Calculated properties

[optPBE-vdW] KAuSe(100) surface (Cmcm), 9.7 Å film (remark: doubtful: it includes the strain energy of another functional's geometry): surface energy per unit area = 0.29 J m⁻²
[PBEsol] BaWFeP2 (I-4m2), (100) surface, 3.8 Å film: surface energy per unit area = 1.46 J m⁻²
[HISS] MgHfPtPd (F-43m), (110) surface, 11.4 Å film (remark: doubtful: it includes the strain energy of another functional's geometry): surface energy per unit area = 1.51 J m⁻²
[r²SCAN] YCuP (P-6m2), (11-20) surface, 5.8 Å film: surface energy per unit area = 1.54 J m⁻²
[HSE06] Cu₄MnTe₄(001) surface (I4̄2m), 17.7 Å film (remark: doubtful: it includes the strain energy of another functional's geometry): surface energy per unit area = 0.39 J m⁻²
[r²SCAN] CsCuF₃(100) surface (P4/mbm), 9.7 Å film (remark: doubtful): surface energy per unit area = 0.31 J m⁻²
[r2SCAN+D3(BJ)-ATM] Cd₂HgSSe₂(100) surface (Cmc2₁), 12.8 Å film: surface energy per unit area = 0.42 J m⁻²
[r2SCAN+rVV10] CrNi4 (I4/m), (101) surface, 8.7 Å film (remark: doubtful: it includes the strain energy of another functional's geometry): surface energy per unit area = 3.41 J m⁻²
[r²SCAN] RhCuSe₄(100) surface (P2/m), 4.8 Å film: surface energy per unit area = 0.51 J m⁻²
[PBEsol] TlFeBr₃(001) surface (Pnma), 22.6 Å film: surface energy per unit area = 0.12 J m⁻²
[r²SCAN] BaZn₂Bi₂(100) surface (I4/mmm), 7.5 Å film: surface energy per unit area = 0.42 J m⁻²
[HSE06] HfRh₆Al₅(010) surface (Cmmm), 12.6 Å film (remark: doubtful: it includes the strain energy of another functional's geometry): surface energy per unit area = 1.92 J m⁻²
[r²SCAN] ordered Ta₀.₁Nb₀.₉(110) surface (P4/mmm), 9.2 Å film: surface energy per unit area = 2.23 J m⁻²
[r2SCAN+rVV10] MgZrN2 (I41/amd), (110) surface, 7.9 Å film: surface energy per unit area = 3.05 J m⁻²
[PBEsol] TaNbWMo(110) surface (P4mm), 11.3 Å film: surface energy per unit area = 3.00 J m⁻²
[SevenNet-0 (machine-learned potential)] Sr2ScNbO6 (P21/c), (010) surface, 8.5 Å film: surface energy per unit area = 1.01 J m⁻²
[PET-OMAD-S (machine-learned potential)] TaRuRhGa(100) surface (I4̄m2), 8.2 Å film: surface energy per unit area = 2.31 J m⁻²
[PET-OMat-S (machine-learned potential)] MnB4 (Pnnm), (010) surface, 8.0 Å film: surface energy per unit area = 3.73 J m⁻²
[PBEsol] ZrInSeS(112̄0) surface (R3m), 5.4 Å film: surface energy per unit area = 0.67 J m⁻²
[r2SCAN+D3(BJ)] BaAsF(110) surface (Cmcm), 8.5 Å film (remark: doubtful: it includes the strain energy of another functional's geometry): surface energy per unit area = 0.77 J m⁻²
[HSE06] Nb5In (P4/mmm), (110) surface, 9.6 Å film (remark: doubtful: it includes the strain energy of another functional's geometry): surface energy per unit area = 2.13 J m⁻²
[PET-OMat-S (machine-learned potential)] CoGe₂(100) surface (C2/m), 14.4 Å film: surface energy per unit area = 1.00 J m⁻²
[SOGGA] TaPt₂Se₃Te₃(010) surface (Cm), 3.8 Å film (remark: doubtful: it includes the strain energy of another functional's geometry): surface energy per unit area = 0.40 J m⁻²
[rev-vdW-DF2] PdAuIn(112̄0) surface (R3̄m), 8.8 Å film (remark: doubtful: it includes the strain energy of another functional's geometry): surface energy per unit area = 0.91 J m⁻²
[BLYP] ordered GeSe₀.₅Te₀.₅(112̄0) surface (R3m), 8.2 Å film (remark: doubtful: it includes the strain energy of another functional's geometry): surface energy per unit area = 0.00 J m⁻²
[LDA] YCu₃Ga₂(101̄0) surface (P6₃/mmc), 3.5 Å film (remark: doubtful: it includes the strain energy of another functional's geometry): surface energy per unit area = 1.87 J m⁻²
[PBEsol] Pb2SnS3 (Pmmn), (110) surface, 11.7 Å film: surface energy per unit area = 0.29 J m⁻²
[r²SCAN] Zr2TiGeO8 (Cmmm), (100) surface, 9.9 Å film: surface energy per unit area = 1.11 J m⁻²
[HSE06] CaHOF(100) surface (Pmn2₁), 10.6 Å film: surface energy per unit area = 0.77 J m⁻²
[PBEsol] NbRh (P21/m), (010) surface, 6.8 Å film: surface energy per unit area = 2.54 J m⁻²
[r²SCAN] Sc2CoSi2 (P4/mbm), (100) surface, 15.2 Å film: surface energy per unit area = 1.84 J m⁻²
[PBEsol] Y₆CoCu₅(001) surface (Immm), 21.6 Å film: surface energy per unit area = 1.17 J m⁻²